The reaction O-SiH2(NHtBu)* + H2O → O-SiH2(OH)* + tBuNH2 (co-reactant's ligand exchange; following O-H* + SiH2(NHtBu)2 → O-SiH2(NHtBu)* + tBuNH2; the grafted Si is bonded to two O of the surface) on hydroxylated monoclinic HfO2(-111), with 2.3 terminal OH and 2.3 bridging OH per nm² (1.31 nm² cell) was studied in HSE06-D3(BJ)//r2SCAN+rVV10 (remark: r2SCAN+rVV10 missed its lab check on barriers; a higher saddle may lie on the way; other bonds change too; the barrier may be largely the molecule's release from another site), where its Eb,rev referenced to the adsorbed products equals 1.68 eV.

An In atom (with a share of the trapped electrons; neighbours O at 2.13, 2.18, 2.21 and 2.23 Å; nearest metal In at 2.81 Å; 3.61 Å from the defect) at an O vacancy holding one H (charge -1; as H on metal; the missing O was bonded to 4 In; nearest metals In at 2.0 Å, In at 2.3 Å, In at 2.3 Å, In at 2.3 Å and In at 3.6 Å) in amorphous In-Ga-O with In:Ga = 3:1 was studied in r²SCAN (remark: not checked against measurements; a learned potential made the glass; it may ionize in a larger cell; metals trap two of the electrons, and in HSE06 such forms are almost never as stable as charge +1; without the cell's charged background, about 0.2 eV higher per unit of positive charge; with the core hole its sign may differ), where its initial-state In 1s core-level binding energy shift relative to the In average in the defect-free film equals -0.02 eV and its initial-state contribution to the In 1s binding energy shift, referenced to the same atom with no defect present equals -0.28 eV.

Within HSE06 band edges on the r2SCAN+rVV10 line-up, a zero-bias MIM junction of FE HfO2(111) (Pca2_1) with Ru(0001) on both sides (6 cation planes thick, hcp Ru strained to fit the film, abrupt single-domain model, polarization counted from cubic fluorite, with 1 O added for each outermost cation at its top interface, polarized away from the top interface) (remark: this method missed its lab check) is found to have an electron Schottky barrier height with polarization pointing away from the interface of 3.43 eV, an electron injection barrier at the electrode to which the polarization points of 2.75 eV, a φBp at the interface where P points from the electrode into the film of 2.62 eV and a Φp (P pointing toward the interface) of 3.30 eV.

A Zr atom (bonded to 4 N, and to Cu of the surface) of intact adsorbed Zr(NMe2)4 on bare Cu(111) surface (adsorbed at an areal density of 0.67/nm²) was studied in PBEsol ΔSCF on r2SCAN+rVV10 geometries (remark: its lab check passed, but had no case like this; its calibration, in a metal, may not carry over; less sure for a transition metal in a compound), where its Zr 3d5/2 binding energy (referenced to the Fermi level, calibrated to one measured line) equals 180.10 eV.

Within r2SCAN on HSE06 geometries, the Y–Ga complex (Y_{Hf}–Ga_{Hf}) in HfZrO4 (hafnium zirconium oxide) (Pc) (polar orthorhombic phase, Hf and Zr in alternate (001) planes, charge -1, spin 1/2, about C1 symmetry, nucleus: Y with 7 O at 2.15 to 2.52 Å, part of the defect, 2.52 Å from the atom with the most spin) (remark: a lower, rearranged state exists) is found to have a net unpaired spin inside the atomic Voronoi polyhedron of 0.001 electrons.

the ligand-exchange pathway from SiHF3 + SiH4 to SiH2F2 + SiH3F in the gas phase was studied in ωB97X-D3(BJ), where its new Si–H bond length in the first product equals 1.47 Å, its Mayer's bond order for the new silicon-hydrogen bond in the first-listed product equals 0.95, its Hirshfeld atomic charge of silicon in product 1 equals 0.53 e, its length of the newly formed Si–F bond in the second product equals 1.61 Å, its MBO of the newly formed Si–F bond in product 2 equals 1.06 and its Hirshfeld charge at the Si center of the second product equals 0.43 e.

Within B3LYP-D4/C-PCM, the second TS in the aqueous Ti-O bond-breaking reaction between H3PO4 and the Ti(OH)3-OTi(OH)3 cluster model of TiO2 (no further explicit waters, etchant at 1 mol/L, a path on which the metal first binds the new group; at this point: Ti-O forms) is found to have a Ti–O(leaving group) distance of 1.845 Å, a modulus of the imaginary frequency ωi of 69 cm-1, a r(Ti–O, forming) of 2.859 Å and an angle θ between the incipient bond and the bond to the leaving group (LG) of 85 deg.

The etch step (*Ge)3GeBr + HCl(g) → (*Ge)2GeBrCl + *GeH (HCl breaking the Ge-Ge back bond) on Ge(111), with one Br on each top Ge atom (1.25 nm² cell) was studied in r2SCAN+rVV10 (remark: not checked against measurements), where its pre-reaction adsorption energy, negative for a bound state equals -0.19 eV and its reaction energy with the separated reactants as the zero of energy equals 1.77 eV.

Within PBEsol ΔSCF on r2SCAN+rVV10 geometries, an In atom (in C2H6In; bonded to 2 C, and to 3 Pt of the surface) of the adsorbed product of the step InMe3 → InMe2* + Me* on bare Pt(111) surface (adsorbed at an areal density of 0.94/nm²) (remark: not checked against measurements; the program warned about the relaxation's electronic state; the product may have lower forms) is found to have a work-function-corrected In 3d5/2 core-level shift relative to In bonded to 3 C in gaseous InMe3 (adsorbate-free surface Φ added) of -1.32 eV.

Within r2SCAN+rVV10, an adsorbed rhodium cluster of 6 atoms on clean monoclinic WO3(001) (lowest-energy isomer identified, without surface reaction) (remark: this method missed its lab check; may include a change of the surface itself; the program warned about an electronic state) is found to have a ΔE for detaching one adatom to infinite separation on the surface of 0.91 eV.

Within GGA-PBEsol, the band of the skeletal bend at Al bonded to three F and three O (mixed with the motion of the slab's own bonds; Al-F stretch of F bonded to three Al; 2 modes per cell) on fluorinated α-Al2O3(1-102), with 8.2 terminal F and 8.2 bridging F per nm² (lateral cell size 1.2 nm²) (remark: not checked against measurements; less sure, as it couples to atoms that were held) is found to have a per-cell infrared absorption intensity for light polarized normal to the surface of 0.0 km/mol.

An ordered monolayer of the sulfonic acid C10H5F17O3S (R-SO3H → RSO3* + H*, R = 1H,1H,2H,2H-perfluorodecyl, H* on a surface anion) on clean (10-10) facet of GaN (areal density 2.43 nm⁻², 2-molecule supercell) was studied in rev-vdW-DF2 (remark: this kind of calculation missed its lab check), where its monolayer thickness d between the uppermost atoms of the uncoated substrate and of the molecules, neglecting H equals 11.3 Å.

perovskite BaZrO3 with 1 Al and 1 Nb both substituting for Zr per 8 formula units (lowest arrangement found, stress-free, space group Pm-3m, pseudocubic axes a ≤ b ≤ c, single domain at 0 K and fixed strain) was studied in GGA-PBEsol (remark: not checked against measurements; its symmetry isn't settled), where its relative permittivity εr in the c direction from the D–E chord between ±1 MV/cm equals 77.7, its P_ind along c (E = 1 MV/cm) equals 6.79 μC/cm2 and its charged energy density for a c-axis field of 1 MV/cm equals 3.05 J/cm³.

Within PBEsol ΔSCF on r2SCAN+rVV10 geometries, a Cl atom (bonded to Si) of intact adsorbed SiH2Cl2 on bare W(110) surface (adsorbed at an areal density of 0.88/nm²) (remark: not checked against measurements; at best metastable, as a reacted form is lower) is found to have a Cl 2p3/2 BE shift (after adding the work function of the surface without adsorbates, reference: Cl attached to Si in SiH2Cl2 vapor) of -2.44 eV.

the reaction Mo(PF3)* → Mo* + PF3* on Mo/Si-terminated tetragonal MoSi2(110) was studied in optB88-vdW//rev-vdW-DF2 (remark: this method puts whole depositions too far uphill; a ligand is bound by another atom than usual), where its reaction energy with each species adsorbed separately equals 0.05 eV.

Within LDA, potassium- and Ta-codoped perovskite BaTiO3 (2 K for Ba, 2 Ta for Ti, 8 f.u.) (Cm structure, one quasi-random supercell, no external stress, pseudo-cubic axes a, b, c from shortest to longest) (remark: not checked against measurements; includes local shifts around the defects) is found to have an average a-axis polar displacement of titanium atoms of 0.070 Å, an avg. Ti polar shift ∥ b of 0.070 Å and an average polar displacement of Ti along c of 0.118 Å.